compound & case & method & remark & result \\
\hline
surface reaction SiH(CH$_{3}$)$_{3}$_ads → Si(CH$_{3}$)$_{3}$_ads + H_ads on Mo(110) with 2.9 × 10¹⁴ cm⁻² of preadsorbed (CH$_{3}$)$_{3}$CN & 1.75 nm² cell & rev-vdW-DF2 & the saddle is mainly another motion than the bond's breaking & Si-H distance in the transition state (breaking bond) 1.59 Å; magnitude of the transition state's imaginary frequency (rigid slab) 74 cm-1; net Bader charge on the adsorbate in the transition state -0.19 e; zero-point correction to the forward barrier -0.04 eV \\
MoO$_{2}$Cl$_{2}$ on an AlN(10$\bar{1}$0) slab terminated by one NH$_{2}$ per top Al atom and one H per top N atom & coverage 1.08 per nm², intact & RPBE-D3//r2SCAN+rVV10 & not checked against measurements & adsorption energy (negative if bound) -1.50 eV \\
amorphous Ga-Zn oxide (Ga:Zn = 1:2) & O atom (bonded to 2 Ga and 2 Zn; to 1 Ga and 3 Zn without the defect; 3.55 Å from the defect) at an O vacancy (charge 0; the missing O was bonded to 2 Ga and 1 Zn; nearest metals Zn at 1.5 Å, Ga at 1.9 Å, Ga at 2.4 Å, Ga at 2.9 Å and Zn at 3.2 Å) & LAK on r2SCAN geometries & such values missed their lab check; a learned potential made the glass; includes a lasting rearrangement of the glass & quadrupole coupling C_Q of ¹⁷O 2.58 MHz \\
a Ge dangling bond (backed by three O) near the interface of nitrided GeO2 on Ge(001) & 5.1 Å into the amorphous GeO2 from interface 1, total charge 0, reaction: Ge• + HCl → Ge-Cl + H & LC-ωPBE & one path at one site in one model; not checked against measurements & reaction energy from separated reactants to separated products 0.67 eV \\